First-principles data

crystal	space group	method	result
Ba$_3$Ge$_4$P$_6$	P2$_1$/m	r²SCAN+rVV10 shifted to the HSE06 gap	static index of refraction (electronic only) 3.08; electronic dielectric constant 9.51; refractive index n (λ = 589 nm) 3.66; birefringence in the long-wavelength limit 0.139; birefringence at a wavelength of 589 nm 0.067; photon energy hν at the 1 per micron onset of direct absorption 1.86 eV
Sn3GeO5	P21	r²SCAN shifted to the HSE06 gap	static index of refraction (electronic only) 2.31; electronic dielectric constant 5.33; refractive index n (λ = 589 nm) 2.49; birefringence in the long-wavelength limit 0.046; birefringence at a wavelength of 589 nm 0.073; photon energy hν at the 1 per micron onset of direct absorption 2.84 eV
RbKMg$_2$P$_2$	P4mm	r²SCAN+rVV10 shifted to the HSE06 gap	static index of refraction (electronic only) 2.41; electronic dielectric constant 5.81; refractive index n (λ = 589 nm) 2.65; birefringence in the long-wavelength limit 0.027; birefringence at a wavelength of 589 nm 0.049; photon energy hν at the 1 per micron onset of direct absorption 2.54 eV
Rb4CeO4	P-1	r²SCAN shifted to the HSE06 gap	static index of refraction (electronic only) 1.72; electronic dielectric constant 2.96; refractive index n (λ = 589 nm) 1.77; birefringence in the long-wavelength limit 0.022; birefringence at a wavelength of 589 nm 0.025; Abbe no. 18
BaCuO2Br	Cmcm	r²SCAN shifted to the HSE06 gap	static index of refraction (electronic only) 1.94; electronic dielectric constant 3.78; refractive index n (λ = 589 nm) 2.03; birefringence in the long-wavelength limit 0.380; birefringence at a wavelength of 589 nm 0.483; Abbe no. 12
K2CeSi6O15	C2/c	r²SCAN shifted to the HSE06 gap	static index of refraction (electronic only) 1.60; electronic dielectric constant 2.57; refractive index n (λ = 589 nm) 1.62; birefringence in the long-wavelength limit 0.018; birefringence at a wavelength of 589 nm 0.020; Abbe no. 42
NaLaPo2	R-3m	r²SCAN shifted to the HSE06 gap with spin–orbit coupling	static index of refraction (electronic only) 2.83; electronic dielectric constant 8.02; refractive index n (λ = 589 nm) 4.05; birefringence in the long-wavelength limit 0.199; birefringence at a wavelength of 589 nm 0.713; photon energy hν at the 1 per micron onset of direct absorption 2.02 eV
C$_{22}$H$_{16}$Cd$_3$N$_{30}$S$_6$	P-1	r²SCAN+rVV10 shifted to the HSE06 gap	static index of refraction (electronic only) 1.80; electronic dielectric constant 3.25; refractive index n (λ = 589 nm) 1.84; birefringence in the long-wavelength limit 0.148; birefringence at a wavelength of 589 nm 0.161; Abbe no. 29
C$_{10}$H$_8$ClMnN$_3$O$_2$	P-1	r²SCAN+rVV10 shifted to the HSE06 gap	static index of refraction (electronic only) 1.75; electronic dielectric constant 3.06; refractive index n (λ = 589 nm) 1.79; birefringence in the long-wavelength limit 0.343; birefringence at a wavelength of 589 nm 0.387; Abbe no. 26
monoclinic Na₂Sr₂USe₆	C2/m	r²SCAN+rVV10 shifted to the HSE06 gap	static index of refraction (electronic only) 2.37; electronic dielectric constant 5.60; refractive index n (λ = 589 nm) 2.73; birefringence in the long-wavelength limit 0.087; birefringence at a wavelength of 589 nm 0.161; photon energy hν at the 1 per micron onset of direct absorption 2.31 eV
ZrRhBi	F-43m	r²SCAN shifted to the HSE06 gap	static index of refraction (electronic only) 4.04; electronic dielectric constant 16.4; refractive index n (λ = 589 nm) 5.14; photon energy hν at the 1 per micron onset of direct absorption 1.73 eV; calculated blueshift of the absorption onset from the bandgap 0.39 eV; photon energy hν at the 10 per micron onset of direct absorption 2.03 eV
K$_2$PdTe$_2$	Immm	r²SCAN+rVV10 shifted to the HSE06 gap	static index of refraction (electronic only) 2.65; electronic dielectric constant 7.04; refractive index n (λ = 589 nm) 3.72; birefringence in the long-wavelength limit 1.026; birefringence at a wavelength of 589 nm 2.690; photon energy hν at the 1 per micron onset of direct absorption 2.18 eV
FrK2Yb(PO4)2	P-3m1	r²SCAN shifted to the HSE06 gap	static index of refraction (electronic only) 1.60; electronic dielectric constant 2.56; refractive index n (λ = 589 nm) 1.61; birefringence in the long-wavelength limit 0.001; birefringence at a wavelength of 589 nm 0.000; Abbe no. 60
Nb4Pt5Ge5	I-4	r²SCAN shifted to the HSE06 gap	static index of refraction (electronic only) 4.22; electronic dielectric constant 17.8; refractive index n (λ = 589 nm) 5.91; birefringence in the long-wavelength limit 0.006; birefringence at a wavelength of 589 nm 0.119; photon energy hν at the 1 per micron onset of direct absorption 1.72 eV
Sr$_6$CaSn(BO$_3$)$_6$	R-3	r²SCAN shifted to the HSE06 gap	static index of refraction (electronic only) 1.71; electronic dielectric constant 2.91; refractive index n (λ = 589 nm) 1.72; birefringence in the long-wavelength limit 0.002; birefringence at a wavelength of 589 nm 0.002; Abbe no. 63
C6H4N2S4	P21/c	r²SCAN+rVV10 shifted to the HSE06 gap	static index of refraction (electronic only) 2.08; electronic dielectric constant 4.32; refractive index n (λ = 589 nm) 2.24; birefringence in the long-wavelength limit 0.645; birefringence at a wavelength of 589 nm 0.866; Abbe no. 6.1
ErAgP$_2$Se$_6$	P-31c	r²SCAN+rVV10 shifted to the HSE06 gap	static index of refraction (electronic only) 2.66; electronic dielectric constant 7.10; refractive index n (λ = 589 nm) 2.91; birefringence in the long-wavelength limit 0.290; birefringence at a wavelength of 589 nm 0.375; photon energy hν at the 1 per micron onset of direct absorption 2.63 eV
Ca$_3$MnBr$_8$	R-3m	r²SCAN+U+rVV10 shifted to the HSE06 gap	static index of refraction (electronic only) 1.81; electronic dielectric constant 3.27; refractive index n (λ = 589 nm) 1.84; birefringence in the long-wavelength limit 0.032; birefringence at a wavelength of 589 nm 0.035; Abbe no. 34
In$_3$ThCl$_7$	Cm	r²SCAN+rVV10 shifted to the HSE06 gap	static index of refraction (electronic only) 2.04; electronic dielectric constant 4.17; refractive index n (λ = 589 nm) 2.14; birefringence in the long-wavelength limit 0.106; birefringence at a wavelength of 589 nm 0.154; Abbe no. 14
Cs$_2$PdBrCl$_5$	I4mm	r²SCAN+rVV10 shifted to the HSE06 gap	static index of refraction (electronic only) 2.05; electronic dielectric constant 4.21; refractive index n (λ = 589 nm) 2.26; birefringence in the long-wavelength limit 0.080; birefringence at a wavelength of 589 nm 0.139; photon energy hν at the 1 per micron onset of direct absorption 2.62 eV
YWN3	C2/c	r²SCAN shifted to the HSE06 gap	static index of refraction (electronic only) 2.53; electronic dielectric constant 6.41; refractive index n (λ = 589 nm) 2.68; birefringence in the long-wavelength limit 0.104; birefringence at a wavelength of 589 nm 0.114; Abbe no. 13
ZnSnO3	Pnma	r²SCAN shifted to the HSE06 gap	static index of refraction (electronic only) 2.01; electronic dielectric constant 4.04; refractive index n (λ = 589 nm) 2.06; birefringence in the long-wavelength limit 0.021; birefringence at a wavelength of 589 nm 0.019; Abbe no. 26
Ba2Mg2MnF10	C2/m	r²SCAN+U shifted to the HSE06 gap	static index of refraction (electronic only) 1.50; electronic dielectric constant 2.24; refractive index n (λ = 589 nm) 1.51; birefringence in the long-wavelength limit 0.007; birefringence at a wavelength of 589 nm 0.008; Abbe no. 93
LiI·2H$_2$O	P-1	r²SCAN+rVV10 shifted to the HSE06 gap	static index of refraction (electronic only) 1.73; electronic dielectric constant 3.00; refractive index n (λ = 589 nm) 1.77; birefringence in the long-wavelength limit 0.041; birefringence at a wavelength of 589 nm 0.047; Abbe no. 31